Relaxed structures from a DFT study of a C vacancy near the interface of Al2O3 on 4H-SiC(0001)

They can include metastable forms and reference structures, such as a clean host or a free molecule. Learned potentials proposed many of the starting structures, and made any amorphous part.

A periodic cell (Al100C149H8O162Si150, charge -2), relaxed in HSE06:
569
Lattice="10.6706 11.0892 0 -11.5242 11.0892 0 0.2194 0.2714 24.2736" pbc="T T T"
C -3.364 11.885 0.127
C 7.737 11.881 0.125
C -0.787 3.074 0.217
C -3.798 3.742 0.214
C 4.265 4.438 0.193
C -4.628 6.654 0.227
C 0.42 8.206 0.196
C -2.436 8.911 0.246
C -5.528 9.628 0.186
C 5.576 9.624 0.179
C -1.215 14.17 0.229
C -4.228 14.834 0.226
C 3.84 15.525 0.183
C -5.057 17.742 0.239
C -0.004 19.295 0.215
C 0.043 0.087 0.295
C -7.681 7.516 0.286
C 3.415 7.515 0.271
C -8.523 10.48 0.283
C 2.573 10.476 0.264
C -0.387 11.181 0.282
C -6.367 12.609 0.331
C 4.734 12.603 0.318
C -2.859 19.997 0.26
C 2.2 2.338 0.386
C 1.275 5.235 0.364
C -1.653 5.975 0.419
C 1.773 13.423 0.371
C 0.849 16.323 0.373
C -2.082 17.065 0.439
Si -2.504 2.516 0.797
Si -6.372 6.189 0.777
Si 4.718 6.192 0.789
Si -4.218 8.4 0.797
Si 6.879 8.399 0.805
Si -5.056 11.355 0.817
Si 6.045 11.35 0.812
Si -2.934 13.608 0.805
Si 0.444 1.838 0.893
Si -3.379 5.445 0.907
Si 1.688 7.015 0.866
Si -7.191 9.21 0.915
Si 3.91 9.208 0.899
Si -10.237 9.897 0.895
Si 0.856 9.899 0.876
Si -2.111 10.678 0.86
Si 8.987 10.677 0.865
Si 0.017 12.926 0.889
Si -5.935 14.361 0.866
Si 5.167 14.355 0.851
Si -3.812 16.536 0.922
Si 1.263 18.102 0.877
Si 2.617 4.061 1.021
Si -0.407 4.735 1.05
Si -1.201 7.699 0.982
Si -8.05 12.164 1.001
Si 3.049 12.156 0.984
Si 2.194 15.14 1.008
Si -1.625 18.786 1
Si -0.834 15.827 1.064
C -2.509 2.518 2.724
C -6.374 6.226 2.709
C 4.71 6.231 2.724
C -4.205 8.44 2.71
C 6.894 8.438 2.72
C -5.069 11.389 2.732
C 6.033 11.384 2.725
C -2.94 13.611 2.732
C 0.479 1.803 2.784
C -3.378 5.469 2.785
C 1.729 6.977 2.76
C -1.235 7.71 2.824
C -7.219 9.209 2.785
C 3.886 9.209 2.76
C -10.194 9.925 2.783
C 0.898 9.932 2.754
C -2.087 10.667 2.752
C 9.012 10.665 2.76
C 3.035 12.147 2.823
C -8.065 12.155 2.842
C 0.05 12.895 2.776
C -5.94 14.365 2.768
C 5.164 14.357 2.751
C 2.177 15.114 2.85
C -3.812 16.561 2.804
C 1.311 18.056 2.78
C 2.599 4.04 2.865
C -0.396 4.731 2.868
C -0.821 15.83 2.892
C -1.655 18.794 2.851
Si -1.24 1.302 3.401
Si -2.112 4.233 3.434
Si -5.089 4.995 3.391
Si 0.036 6.474 3.443
Si -2.948 7.203 3.407
Si -5.921 7.95 3.364
Si 5.168 7.952 3.37
Si -8.92 8.691 3.419
Si 2.178 8.706 3.392
Si -0.804 9.436 3.418
Si -3.791 10.162 3.382
Si 7.305 10.161 3.385
Si -6.766 10.916 3.425
Si 4.333 10.909 3.416
Si -9.781 11.649 3.429
Si 1.317 11.645 3.418
Si -1.667 12.389 3.399
Si -4.649 13.122 3.378
Si 6.455 13.115 3.368
Si 3.475 13.875 3.437
Si -2.545 15.324 3.443
Si -5.533 16.096 3.412
Si 2.61 16.847 3.42
Si -3.379 18.294 3.419
Si -1.235 20.529 3.426
Si 0.894 3.515 3.472
Si 3.009 5.785 3.454
Si -7.633 13.893 3.458
Si 0.47 14.597 3.467
Si -0.378 17.566 3.469
C 2.197 8.733 5.242
C -1.235 1.299 5.298
C 0.896 3.511 5.341
C -2.106 4.238 5.313
C 0.007 6.454 5.277
C -2.956 7.209 5.285
C -5.928 7.952 5.27
C 5.167 7.957 5.276
C -8.914 8.687 5.308
C -0.795 9.43 5.296
C -3.792 10.163 5.276
C 7.305 10.162 5.282
C -6.78 10.916 5.307
C 4.326 10.914 5.297
C -9.773 11.646 5.313
C 1.326 11.654 5.293
C -1.663 12.388 5.293
C -4.658 13.128 5.282
C 6.449 13.119 5.272
C -7.649 13.893 5.338
C 3.469 13.869 5.314
C 0.474 14.599 5.338
C -2.535 15.336 5.325
C -5.538 16.105 5.308
C 5.583 16.085 5.283
C 2.61 16.832 5.308
C -0.377 17.56 5.34
C -3.376 18.301 5.307
C -1.23 20.526 5.31
C 2.983 5.795 5.359
Si 0.472 1.789 5.946
Si -3.375 5.487 5.923
Si -6.351 6.232 5.923
Si -1.233 7.691 5.934
Si -4.217 8.438 5.918
Si 6.865 8.443 5.929
Si -7.201 9.184 5.925
Si 3.887 9.187 5.932
Si 0.924 9.914 5.938
Si -2.076 10.649 5.916
Si 9.006 10.664 5.924
Si -5.066 11.396 5.917
Si 6.027 11.396 5.918
Si 3.035 12.137 5.925
Si -8.065 12.154 5.936
Si 0.051 12.863 5.939
Si -2.953 13.607 5.931
Si 8.144 13.611 5.931
Si -5.933 14.375 5.936
Si 5.18 14.36 5.918
Si 2.187 15.1 5.937
Si -0.816 15.828 5.949
Si -3.82 16.58 5.934
Si 1.333 18.053 5.947
Si -1.666 18.797 5.933
Si 0.479 21.008 5.936
Si 2.584 4.059 5.974
Si -0.393 4.746 5.952
Si 4.698 6.259 5.962
Si 1.646 7.079 6.002
C 0.482 1.77 7.825
C -0.43 4.678 7.824
C -3.37 5.479 7.8
C 4.688 6.269 7.846
C -1.165 7.65 7.777
C -4.198 8.434 7.802
C 6.878 8.442 7.816
C -7.198 9.182 7.817
C 3.948 9.228 7.822
C 0.976 9.847 7.787
C -2.064 10.639 7.792
C 9.013 10.656 7.808
C -5.069 11.39 7.799
C 6.037 11.399 7.8
C 3.051 12.146 7.804
C -8.063 12.154 7.815
C 0.063 12.839 7.817
C -2.953 13.602 7.815
C 8.136 13.593 7.816
C -5.93 14.38 7.82
C 5.187 14.362 7.804
C 2.189 15.094 7.819
C -0.81 15.818 7.827
C -3.806 16.585 7.813
C 4.323 17.318 7.809
C 1.336 18.04 7.828
C -1.655 18.792 7.808
C 0.491 20.992 7.818
C 2.572 4.068 7.853
Si 0.921 7.755 8.248
Si -0.826 2.987 8.434
Si -1.644 5.979 8.422
Si -4.625 6.71 8.443
Si -2.432 8.884 8.411
Si 2.624 10.405 8.431
Si -0.318 11.047 8.409
Si -3.36 11.858 8.43
Si 7.718 11.879 8.438
Si -6.344 12.64 8.424
Si 4.756 12.632 8.417
Si 1.771 13.357 8.435
Si -1.232 14.069 8.429
Si 3.905 15.588 8.432
Si -2.092 17.072 8.444
Si 3.045 18.544 8.449
Si 0.053 19.266 8.45
Si -2.943 20.017 8.44
Si -0.793 22.22 8.435
Si 2.182 2.316 8.455
Si 4.29 4.537 8.457
Si 1.217 5.32 8.537
Si 6.423 6.724 8.467
Si 3.368 7.559 8.54
Si -5.475 9.659 8.452
Si 5.614 9.682 8.465
Si -8.478 10.425 8.451
Si -4.217 14.869 8.455
Si 6.89 14.866 8.45
Si 0.903 16.311 8.455
C -0.821 2.972 10.317
C -1.628 5.98 10.303
C -4.621 6.701 10.326
C 0.557 8.095 10.305
C -2.488 8.916 10.292
C 2.637 10.415 10.349
C -0.339 11.08 10.294
C -3.386 11.857 10.327
C 7.705 11.868 10.336
C -6.334 12.637 10.296
C 4.76 12.642 10.292
C 1.78 13.364 10.346
C -1.24 14.058 10.309
C 3.91 15.577 10.328
C -2.055 17.082 10.315
C 3.038 18.531 10.346
C 0.067 19.247 10.343
C -2.939 20.021 10.317
C -0.785 22.197 10.317
C -5.493 9.649 10.358
C 5.609 9.667 10.384
C -8.474 10.42 10.356
C -9.316 13.358 10.365
C -4.189 14.882 10.37
C 6.905 14.883 10.371
C -7.192 15.579 10.353
C 0.909 16.29 10.361
C -5.041 17.79 10.351
C 1.327 5.162 10.457
C 3.51 7.448 10.459
Si 0.482 1.757 10.897
Si -1.169 7.701 10.904
Si -7.202 9.162 10.946
Si 0.938 9.81 10.897
Si -2.067 10.63 10.875
Si 9.009 10.65 10.899
Si 3.067 12.143 10.939
Si 0.061 12.815 10.875
Si -2.956 13.579 10.883
Si 8.142 13.589 10.891
Si -5.893 14.357 10.911
Si 5.205 14.355 10.911
Si 2.208 15.085 10.932
Si -0.826 15.799 10.932
Si 4.352 17.309 10.931
Si 0.492 20.966 10.946
Si 2.629 3.988 10.969
Si -0.407 4.71 10.96
Si -3.294 5.546 11.021
Si 4.791 6.216 10.985
Si 1.78 6.896 10.998
Si -4.187 8.416 10.973
Si 6.885 8.42 11
Si 3.903 9.172 10.988
Si -5.102 11.377 10.968
Si 5.992 11.397 10.98
Si -8.022 12.152 10.956
Si -3.726 16.627 11.03
Si 1.337 18.004 10.957
Si -1.657 18.805 10.953
H 0.502 1.698 12.373
H 0.079 12.776 12.353
H 4.315 17.282 12.423
O -0.572 4.63 12.539
H 4.814 6.117 12.476
O -2 10.724 12.514
O 9.087 10.718 12.537
O -0.938 15.735 12.517
O -1.325 7.888 12.578
O -4.161 8.297 12.576
O 6.933 8.282 12.6
O -7.333 9.253 12.603
O 3.785 9.316 12.642
O 0.907 9.651 12.569
O -5.331 11.435 12.603
O 5.781 11.508 12.625
O -7.871 12.239 12.637
O 3.209 12.265 12.622
O -3.074 13.523 12.551
O 8.024 13.511 12.561
O -5.882 14.276 12.588
O 5.194 14.282 12.588
O 2.364 15.107 12.618
O 1.421 17.957 12.624
O -1.763 18.977 12.61
O 0.473 20.763 12.593
O 2.814 3.994 12.653
O -3.118 5.722 12.653
O 1.872 6.836 12.682
O -3.504 16.787 12.665
Al -2.954 7.42 13.513
Al -6.841 10.83 13.456
Al 4.254 10.89 13.491
Al -7.458 14.019 13.548
Al 3.608 13.995 13.529
Al -3.396 18.502 13.548
Al -0.906 9.421 13.634
Al -2.159 15.171 13.645
Al -1.745 4.035 13.672
Al 2.037 8.491 13.659
Al -1.948 12.114 13.723
Al 9.147 12.105 13.747
Al -4.6 13.437 13.733
Al 6.481 13.391 13.704
Al 1.6 19.571 13.657
Al -1.352 20.51 13.675
Al 2.576 5.437 13.921
Al 2.133 16.499 13.916
O -1.193 13.688 14.129
O -0.759 2.576 14.151
O -0.619 11.101 14.396
O 10.477 11.09 14.415
O -3.366 3.737 14.581
O -2.365 8.889 14.592
O -8.373 10.122 14.595
O 2.724 10.157 14.618
O -3.553 12.105 14.591
O 7.545 12.093 14.607
O 4.684 12.995 14.616
O -6.368 13.052 14.637
O -3.773 14.848 14.584
O -2.808 19.976 14.617
O 3.959 4.406 14.738
O 2.915 7.099 14.748
O 3.512 15.468 14.722
O 2.456 18.159 14.72
O 0.502 8.789 14.766
O 0.063 19.858 14.77
Al -10.009 11.014 14.871
Al 1.082 11.017 14.868
O -9.506 12.723 14.915
O 1.582 12.734 14.905
O 1.289 4.532 14.959
O 0.849 15.622 14.953
Al 0.72 2.782 15.06
O -1.32 5.159 15.07
O -5.954 10.482 15.136
Al 0.276 13.87 15.053
O -1.744 16.286 15.05
O -3.433 6.808 15.223
O 5.153 10.473 15.158
O -3.877 17.897 15.241
Al -3.128 5.12 15.7
Al -3.548 16.214 15.713
Al -4.409 11.184 15.769
Al 6.689 11.181 15.79
Al 0.158 5.467 15.967
Al -0.274 16.561 15.97
Al -7.28 9.616 16.057
Al 3.815 9.613 16.064
Al -2.927 8.373 16.19
Al 4.308 12.447 16.24
Al -6.782 12.457 16.233
Al -3.366 19.464 16.217
Al -7.078 15.477 16.422
Al 4.008 15.466 16.408
Al 2.844 7.16 16.493
Al 2.413 18.245 16.474
O -0.13 2.388 16.649
O 0.971 6.884 16.604
Al 0.378 8.615 16.582
O -10.517 10.652 16.627
O 0.574 10.658 16.626
O -0.574 13.48 16.641
O 0.547 17.972 16.612
Al -0.05 19.701 16.593
O -6.569 8.007 16.817
O 4.527 8.011 16.845
O -8.788 8.873 16.849
O -5.295 15.458 16.769
O 5.788 15.457 16.757
O 2.306 8.876 16.862
O -3.726 10.009 16.88
O 7.375 10.011 16.902
O -5.124 12.464 16.892
O 5.968 12.475 16.89
O -7.628 11.116 17.025
O 3.472 11.112 17.046
O -1.385 8.458 17.145
O 3.614 13.849 17.128
O -7.472 13.853 17.136
O -1.813 19.542 17.156
O -2.23 5.052 17.32
O 3.252 5.53 17.276
O -2.632 16.157 17.318
O 2.824 16.617 17.26
Al -0.198 12.023 17.548
Al 0.237 0.931 17.556
O 0.343 4.707 17.637
O -0.076 15.79 17.633
Al -1.062 3.567 17.748
O -3.806 7.447 17.701
Al -4.682 14.029 17.698
Al 6.422 14.038 17.688
O -4.233 18.537 17.717
Al -1.488 14.659 17.753
Al -9.175 10.429 17.856
Al 1.913 10.432 17.861
O -3 13.721 18.088
O 8.101 13.708 18.083
Al -5.465 7.785 18.193
Al 5.63 7.783 18.214
Al 1.876 5.163 18.416
Al -2.47 6.467 18.352
O -9.682 12.171 18.382
O 1.406 12.18 18.377
Al 1.453 16.254 18.411
Al -2.887 17.562 18.361
O -1.45 11.239 18.534
O 9.66 11.228 18.544
O 0.579 9.058 18.634
Al -8.252 13.191 18.572
Al 2.842 13.189 18.57
O 0.156 20.147 18.636
Al -3.962 10.313 18.668
Al 7.131 10.309 18.687
O -5.545 9.483 18.884
O 5.552 9.484 18.898
Al -1.199 9.049 18.967
Al -1.623 20.148 18.978
O -0.478 2.629 19.247
O 2.368 3.544 19.2
O -0.908 13.726 19.25
O 1.944 14.637 19.2
O -8.389 9.98 19.344
O -1.288 7.228 19.411
O 2.691 9.999 19.36
Al 8.722 12.549 19.398
Al -2.381 12.555 19.397
O -5.367 14.55 19.368
O 5.734 14.55 19.36
O -1.709 18.321 19.424
O -5.741 6.465 19.513
O 5.361 6.461 19.526
O -4.154 11.898 19.541
O 6.948 11.898 19.547
O -6.929 12.275 19.488
O 4.169 12.277 19.485
O -2.9 9.305 19.607
O 8.198 9.302 19.618
O 1.694 6.428 19.686
Al -6.783 10.466 19.674
Al 4.306 10.466 19.674
O 1.269 17.515 19.684
O -2.976 5.514 19.766
Al 1.782 8.417 19.841
O -3.395 16.6 19.769
Al 1.354 19.508 19.848
Al -4.631 5.118 19.947
Al -5.052 16.207 19.955
Al 1.003 2.837 20.12
Al 0.576 13.932 20.118
Al -5.622 13.148 20.467
Al 5.481 13.145 20.458
O -7.729 8.119 20.629
O 3.383 8.126 20.604
Al -1.678 6.291 20.922
Al -2.099 17.38 20.931
O -0.889 9.7 20.963
O 1.081 12.463 21.045
O -1.317 20.787 20.972
Al -6.67 6.888 21.063
Al 4.426 6.893 21.074
O -10.013 12.461 21.056
O 0.676 4.18 21.197
O -1.922 12.245 21.199
O 9.185 12.244 21.205
O 0.252 15.271 21.203
Al 1.499 5.811 21.431
Al -2.584 9.195 21.41
Al 8.516 9.189 21.419
O -6.592 10.32 21.439
O 4.511 10.321 21.438
Al 1.077 16.901 21.433
O 1.37 9.073 21.525
Al -0.383 11.357 21.495
Al 10.721 11.353 21.506
O 0.941 20.188 21.53
O 3.42 5.472 21.612
O -7.115 13.649 21.618
O 3.986 13.649 21.61
O 2.994 16.56 21.61
O -0.085 6.842 21.727
O -2.823 7.404 21.708
O -0.502 17.939 21.733
O -3.245 18.488 21.72
O -4.657 5.15 21.782
O -4.328 13.432 21.794
O 6.772 13.43 21.789
O -5.077 16.239 21.79
O -5.374 7.876 21.858
O 5.733 7.876 21.858
O -1.858 4.696 22.011
Al 3.026 9.331 22.043
O -3.841 10.36 21.967
O 7.264 10.36 21.967
O -2.281 15.787 22.023
Al -8.073 9.333 22.055
Al -8.55 12.539 22.148
Al 2.546 12.538 22.134
Al -3.275 12.032 22.387
Al 7.826 12.032 22.386
Al -3.446 3.959 22.525
Al -0.016 8.526 22.527
Al -5.354 9.594 22.499
Al 5.749 9.595 22.494
Al -3.872 15.049 22.535
Al -0.439 19.623 22.537
Al -4.215 6.788 22.576
Al -7.593 15.16 22.64
Al 3.51 15.156 22.631
Al -4.64 17.876 22.586
Al -0.264 4.22 22.741
Al -0.687 15.31 22.749
O 2.75 10.966 23.033
O -7.567 8.064 23.149
O 3.539 8.054 23.129
O -1.749 9.155 23.121
O -8.338 10.969 23.053
O -0.055 11.465 23.143
O -2.173 20.235 23.135
O 2.604 2.822 23.203
O 1.223 5.265 23.223
O -11.14 11.434 23.155
O 2.175 13.911 23.189
O 0.794 16.36 23.232
H -6.174 12.879 23.512
H 4.934 12.869 23.498
H -1.386 6.291 23.605
H -1.815 17.382 23.624
